| crystal | symmetry | case | method | remark | overall ΔE per removed atom [eV] |
|---|---|---|---|---|---|
| (100) surface of HfF4 | - | reaction Hf* + 4 F* + 4 H2O(g) → Hf vacancy + Hf(OH)4(g) + 4 HF(g) at a top Hf atom (originally bonded to 6 F), periodic surface cell, 1.52 nm² in area | HSE06-D3(BJ)//r2SCAN+rVV10 | r2SCAN+rVV10 missed its lab check on which materials etch | 5.35 |
| SnO2(110) (rutile, fluorinated, F coverage 9.3 nm⁻²) | - | reaction Sn* + 4 F* + Htfac(g) → Sn vacancy + SnF3(tfac)(g) + HF(g) (tfac = trifluoroacetylacetonate) at a top Sn atom (originally bonded to 5 O and 1 F), periodic surface cell, 1.29 nm² in area | rev-vdW-DF2//r2SCAN+rVV10 | r2SCAN+rVV10 missed its lab check on which materials etch; sensitive to the slab's thickness | 4.50 |
| F-covered monoclinic ZrO2(-111), 18.0 F atoms/nm² | - | reaction Zr* + 4 F* + PEt3(g) → Zr vacancy + ZrF4(PEt3)(g) at a top Zr atom (originally bonded to 6 F; already out on the surface, 6.4 Å from its lattice site), rebuilt surface geometry, in-plane cell area 1.33 nm² | r2SCAN+rVV10 | not checked against measurements; the surface has many rebuilt forms, and lower ones may exist; the surface is metastable, as it has a lower form | 1.54 |
| crystalline BaF2 | Fm-3m | etch reaction BaF2(s) + 2 HNMe2(g) → Ba(NMe2)2(g) + 2 HF(g) | HSE06-D3(BJ)//r2SCAN+rVV10 | only r2SCAN+rVV10 has a lab check's verdict | 7.30 |